First-principles data

amorphous InGaZnO4 of low density (5.53 g/cm³), Zn atom (bonded to 5 O; 3.66 Å from the defect) at an O vacancy (charge +2; the missing O was bonded to 2 In and 1 Zn; nearest metals In at 2.2 Å, In at 2.4 Å, Zn at 2.6 Å, Zn at 3.7 Å and Zn at 3.7 Å) by DFT-r2SCAN (remark: not checked against measurements; a learned potential made the glass; without the cell's charged background, about 0.2 eV higher per unit of positive charge; with the core hole its sign may differ) => initial-state Zn 1s binding-energy shift (relative to its element's mean in the defect-free film) 0.16 eV, initial-state Zn 1s binding-energy shift (relative to the same atom without the defect) 0.16 eV
In-Zn-O in the amorphous phase (In:Zn at. ratio 1:3), Zn atom (bonded to 3 O and 1 H; to 4 O without the defect; 1.66 Å from the defect) at an O vacancy holding one H (charge +1; as H on metal; the missing O was bonded to 1 In and 3 Zn; nearest metals Zn at 1.7 Å, In at 2.1 Å, Zn at 2.2 Å, Zn at 2.5 Å and Zn at 3.1 Å) by DFT-r2SCAN (remark: not checked against measurements; a learned potential made the glass; without the cell's charged background, about 0.2 eV higher per unit of positive charge; with the core hole its sign may differ) => initial-state Zn 1s binding-energy shift (relative to its element's mean in the defect-free film) 0.70 eV, initial-state Zn 1s binding-energy shift (relative to the same atom without the defect) 0.36 eV
amorphous In-Ga-Zn oxide (In:Ga:Zn = 3:1:2), Zn atom (bonded to 6 O; to 4 O without the defect; 2.42 Å from the defect) at interstitial H (charge +1; as a hydroxyl; nearest metals Zn at 2.4 Å, In at 2.5 Å, Ga at 2.6 Å, Ga at 2.9 Å and In at 2.9 Å) by DFT-r2SCAN (remark: not checked against measurements; a learned potential made the glass; includes a lasting rearrangement of the glass; without the cell's charged background, about 0.2 eV higher per unit of positive charge; with the core hole its sign may differ) => initial-state Zn 1s binding-energy shift (relative to its element's mean in the defect-free film) -0.20 eV, initial-state Zn 1s binding-energy shift (relative to the same atom without the defect) -0.35 eV
a-InGaZnO (In:Ga:Zn = 1:3:2), Zn atom (bonded to 4 O; 3.73 Å from the defect) at an O vacancy holding one H (charge -1; as H on metal; the missing O was bonded to 2 Ga and 1 Zn; nearest metals Zn at 1.2 Å, Ga at 1.8 Å, Ga at 2.2 Å, Zn at 3.1 Å and Zn at 3.6 Å) by DFT-r2SCAN (remark: not checked against measurements; a learned potential made the glass; metals trap two of the electrons, and in HSE06 such forms are almost never as stable as charge +1; includes a lasting rearrangement of the glass; without the cell's charged background, about 0.2 eV higher per unit of positive charge; with the core hole its sign may differ) => initial-state Zn 1s binding-energy shift (relative to its element's mean in the defect-free film) 0.20 eV, initial-state Zn 1s binding-energy shift (relative to the same atom without the defect) 0.26 eV
Ga-Zn-O in the amorphous phase (Ga:Zn at. ratio 1:5), Zn atom (bonded to 3 O; to 4 O without the defect; 2.63 Å from the defect) at an O vacancy holding one H (charge +1; as H on metal; the missing O was bonded to 1 Ga and 2 Zn; nearest metals Ga at 1.9 Å, Zn at 2.0 Å, Zn at 2.6 Å, Zn at 2.8 Å and Zn at 2.9 Å) by DFT-r2SCAN (remark: not checked against measurements; a learned potential made the glass; includes a lasting rearrangement of the glass; without the cell's charged background, about 0.2 eV higher per unit of positive charge; with the core hole its sign may differ) => initial-state Zn 1s binding-energy shift (relative to its element's mean in the defect-free film) 0.74 eV, initial-state Zn 1s binding-energy shift (relative to the same atom without the defect) 1.13 eV
a-InGaZnO (In:Ga:Zn = 4:2:3), Zn atom (bonded to 4 O; 3.49 Å from the defect) at an O vacancy holding two H (charge +2; as one H on metal and a hydroxyl; the missing O was bonded to 2 In and 2 Ga; nearest metals Ga at 1.8 Å, Ga at 2.2 Å, In at 2.4 Å, In at 2.5 Å and Zn at 3.5 Å) by DFT-r2SCAN (remark: not checked against measurements; a learned potential made the glass; without the cell's charged background, about 0.2 eV higher per unit of positive charge; with the core hole its sign may differ) => initial-state Zn 1s binding-energy shift (relative to its element's mean in the defect-free film) 0.15 eV, initial-state Zn 1s binding-energy shift (relative to the same atom without the defect) -0.20 eV
a-InGaZnO (In:Ga:Zn = 2:1:1), Zn atom (bonded to 5 O; 3.52 Å from the defect) at an O vacancy holding one H (charge +1; as H on metal; the missing O was bonded to 3 In and 1 Zn; nearest metals Zn at 1.9 Å, In at 2.1 Å, In at 2.5 Å, In at 2.6 Å and Zn at 3.5 Å) by DFT-r2SCAN (remark: not checked against measurements; a learned potential made the glass; without the cell's charged background, about 0.2 eV higher per unit of positive charge; with the core hole its sign may differ) => initial-state Zn 1s binding-energy shift (relative to its element's mean in the defect-free film) -0.19 eV, initial-state Zn 1s binding-energy shift (relative to the same atom without the defect) 0.02 eV
a-InGaZnO (In:Ga:Zn = 4:1:1), Zn atom (neighbours O at 1.93, 1.95, 2.18 and 2.19 Å; H at 1.90 Å; nearest metal In at 2.76 Å; 1.9 Å from the defect) at an O vacancy holding two H (charge +2; as one H on metal and a hydroxyl; the missing O was bonded to 3 In and 1 Zn; nearest metals Zn at 1.9 Å, In at 2.1 Å, In at 2.2 Å, In at 2.4 Å and In at 3.6 Å) by DFT-r2SCAN (remark: not checked against measurements; a learned potential made the glass; without the cell's charged background, about 0.2 eV higher per unit of positive charge; with the core hole its sign may differ) => initial-state Zn 1s binding-energy shift (relative to its element's mean in the defect-free film) 0.91 eV, initial-state Zn 1s binding-energy shift (relative to the same atom without the defect) 0.39 eV
In-Zn-O in the amorphous phase (In:Zn at. ratio 1:5), Zn atom (neighbours O at 1.89, 1.95 and 2.01 Å; H at 1.71 Å; nearest metal Zn at 2.75 Å; 1.71 Å from the defect) at an O vacancy holding two H (charge 0; as two H on metals; the missing O was bonded to 1 In and 3 Zn; nearest metals Zn at 2.0 Å, Zn at 2.1 Å, In at 2.4 Å, Zn at 2.6 Å and Zn at 2.6 Å) by DFT-r2SCAN (remark: not checked against measurements; a learned potential made the glass; with the core hole its sign may differ) => initial-state Zn 1s binding-energy shift (relative to its element's mean in the defect-free film) 0.52 eV, initial-state Zn 1s binding-energy shift (relative to the same atom without the defect) 0.48 eV
a-InGaZnO (In:Ga:Zn = 1:1:2), Zn atom (bonded to 4 O and 1 H; to 4 O without the defect; 2.06 Å from the defect) at interstitial H (charge -1; as H on metal; nearest metals Ga at 1.6 Å, Zn at 2.1 Å, Ga at 2.6 Å, Zn at 2.7 Å and Ga at 3.1 Å) by DFT-r2SCAN (remark: not checked against measurements; a learned potential made the glass; usually not the lowest form at this charge; without the cell's charged background, about 0.2 eV higher per unit of positive charge; with the core hole its sign may differ) => initial-state Zn 1s binding-energy shift (relative to its element's mean in the defect-free film) -0.36 eV, initial-state Zn 1s binding-energy shift (relative to the same atom without the defect) -0.06 eV
a-InGaZnO (In:Ga:Zn = 2:2:1), Zn atom (bonded to 4 O; 3.26 Å from the defect) at interstitial H (charge -1; as a hydroxyl; nearest metals Zn at 2.4 Å, In at 2.7 Å, In at 2.8 Å, Ga at 2.9 Å and In at 3.1 Å) by DFT-r2SCAN (remark: not checked against measurements; a learned potential made the glass; metals trap two of the electrons, and in HSE06 such forms are almost never as stable as charge +1; without the cell's charged background, about 0.2 eV higher per unit of positive charge; with the core hole its sign may differ) => initial-state Zn 1s binding-energy shift (relative to its element's mean in the defect-free film) 0.32 eV, initial-state Zn 1s binding-energy shift (relative to the same atom without the defect) 0.07 eV
a-InGaZnO (In:Ga:Zn = 5:1:6), Zn atom (bonded to 5 O; 2.96 Å from the defect) at interstitial H (charge -1; as H on metal; nearest metals In at 1.9 Å, In at 1.9 Å, In at 2.8 Å, Zn at 3.0 Å and Zn at 3.2 Å) by DFT-r2SCAN (remark: not checked against measurements; a learned potential made the glass; usually not the lowest form at this charge; without the cell's charged background, about 0.2 eV higher per unit of positive charge; with the core hole its sign may differ) => initial-state Zn 1s binding-energy shift (relative to its element's mean in the defect-free film) 0.23 eV, initial-state Zn 1s binding-energy shift (relative to the same atom without the defect) 0.38 eV
In-Zn-O in the amorphous phase (In:Zn at. ratio 1:1), Zn atom (bonded to 4 O; 3.43 Å from the defect) at an O vacancy (charge 0; the missing O was bonded to 3 In and 1 Zn; nearest metals Zn at 1.8 Å, In at 2.0 Å, In at 2.5 Å, In at 2.7 Å and Zn at 2.8 Å) by DFT-r2SCAN (remark: not checked against measurements; a learned potential made the glass; with the core hole its sign may differ) => initial-state Zn 1s binding-energy shift (relative to its element's mean in the defect-free film) 0.30 eV, initial-state Zn 1s binding-energy shift (relative to the same atom without the defect) -0.04 eV
Ga-Zn-O in the amorphous phase (Ga:Zn at. ratio 1:2), Zn atom (bonded to 4 O; 3.30 Å from the defect) at an O vacancy holding one H (charge +1; as H on metal; the missing O was bonded to 2 Ga and 1 Zn; nearest metals Ga at 1.7 Å, Zn at 2.9 Å, Ga at 3.0 Å, Zn at 3.4 Å and Zn at 3.4 Å) by DFT-r2SCAN (remark: not checked against measurements; a learned potential made the glass; without the cell's charged background, about 0.2 eV higher per unit of positive charge; with the core hole its sign may differ) => initial-state Zn 1s binding-energy shift (relative to its element's mean in the defect-free film) 0.52 eV, initial-state Zn 1s binding-energy shift (relative to the same atom without the defect) -0.17 eV
a-InGaZnO (In:Ga:Zn = 1:4:1), Zn atom (bonded to 4 O; 3.03 Å from the defect) at an O vacancy holding two H (charge +2; as one H on metal and a hydroxyl; the missing O was bonded to 1 In and 2 Ga; nearest metals Ga at 1.6 Å, Ga at 2.0 Å, In at 2.6 Å, Ga at 3.2 Å and Ga at 3.3 Å) by DFT-r2SCAN (remark: not checked against measurements; a learned potential made the glass; without the cell's charged background, about 0.2 eV higher per unit of positive charge; with the core hole its sign may differ) => initial-state Zn 1s binding-energy shift (relative to its element's mean in the defect-free film) 0.37 eV, initial-state Zn 1s binding-energy shift (relative to the same atom without the defect) -0.01 eV
amorphous In-Ga-Zn oxide (In:Ga:Zn = 1:1:4), Zn atom (with a share of the trapped electrons; neighbours O at 1.96, 2.00 and 2.08 Å; nearest metal Zn at 2.58 Å; 5.12 Å from the defect) at interstitial H (charge -1; as a hydroxyl; nearest metals Zn at 2.5 Å, In at 2.5 Å, Zn at 2.6 Å, Zn at 2.6 Å and In at 2.7 Å) by DFT-r2SCAN (remark: not checked against measurements; a learned potential made the glass; it may ionize in a larger cell; metals trap two of the electrons, and in HSE06 such forms are almost never as stable as charge +1; includes a lasting rearrangement of the glass; without the cell's charged background, about 0.2 eV higher per unit of positive charge; with the core hole its sign may differ) => initial-state Zn 1s binding-energy shift (relative to its element's mean in the defect-free film) 0.80 eV, initial-state Zn 1s binding-energy shift (relative to the same atom without the defect) 0.69 eV
In-Zn-O in the amorphous phase (In:Zn at. ratio 1:2), Zn atom (bonded to 4 O; 2.44 Å from the defect) at interstitial H (charge +1; as a hydroxyl; nearest metals Zn at 2.4 Å, Zn at 2.6 Å, Zn at 2.6 Å, Zn at 2.6 Å and Zn at 2.7 Å) by DFT-r2SCAN (remark: not checked against measurements; a learned potential made the glass; the structure isn't a minimum in HSE06; without the cell's charged background, about 0.2 eV higher per unit of positive charge; with the core hole its sign may differ) => initial-state Zn 1s binding-energy shift (relative to its element's mean in the defect-free film) 0.53 eV, initial-state Zn 1s binding-energy shift (relative to the same atom without the defect) -0.02 eV
amorphous Ga-Zn oxide (Ga:Zn = 1:1), Zn atom (bonded to 5 O; 3.76 Å from the defect) at interstitial H (charge -1; as H on metal; nearest metals Ga at 1.6 Å, Zn at 2.4 Å, Ga at 3.0 Å, Ga at 3.2 Å and Zn at 3.3 Å) by DFT-r2SCAN (remark: not checked against measurements; a learned potential made the glass; usually not the lowest form at this charge; without the cell's charged background, about 0.2 eV higher per unit of positive charge; with the core hole its sign may differ) => initial-state Zn 1s binding-energy shift (relative to its element's mean in the defect-free film) -0.44 eV, initial-state Zn 1s binding-energy shift (relative to the same atom without the defect) 0.16 eV